First-principles data

crystal & symmetry & system & theory & remark & surface energy [J m-2] \\
\hline
GaB4As5 & Imm2 & (100) surface, 6.9 Å film & WC & doubtful: it includes the strain energy of another functional's geometry & 1.2 \\
HfNb4N5 & I4/m & (100) surface, 3.5 Å film & r²SCAN & - & 1.7 \\
trigonal ordered Cs0.5K0.5ZnAs(11-20) slab & P-3m1, trigonal & 6.3 Å thick film & r²SCAN & - & 0.4 \\
tetragonal MnGe2(100) slab & I4/mcm, tetragonal & 11.7 Å thick film & HSE & doubtful: it includes the strain energy of another functional's geometry & 0.8 \\
Sc3PdAl3Si2 & P-62m & (10-10) surface, 11.4 Å film & WC & doubtful: it includes the strain energy of another functional's geometry & 1.6 \\
cubic CoIrTiSi(110) slab & F-43m, cubic & 4.2 Å thick film & GGA-PBEsol & not the ground state & 1.9 \\
cubic GaRuMnTa(110) slab & F-43m, cubic & 4.3 Å thick film & PBEsol+SOC & - & 2.3 \\
tetragonal AlZn2Cu5(100) slab & I4/mmm, tetragonal & 3.7 Å thick film & HSE12s & doubtful: it includes the strain energy of another functional's geometry & 1.3 \\